HSEsol run on Ga2In5Se2Te5 [P1], neutral vacancy on the In sublattice (site 2 of 5), 42 atoms per supercell finished: electronic DOS in a window of about ±0.4 eV centered on the Fermi energy = 0.318 states/eV per atom